Computed values

Formula  Case  Functional  Remark  Calculated band gap (counting any defect levels) [eV]
antipolar orthorhombic (Pbca) ZrO₂ doped with 3.12 cat.% Mg, charge-compensated by oxygen vacancies on 1.56% of the O sites  stress-free, one quasi-random Zr31MgO63 cell  LDA  not checked against measurements  3.6